compound; space group; case; method; energy of formation [eV]
RuIn2; Fddd; neutral In vacancy, 24-atom cell, In-rich; PBEsol; 1.55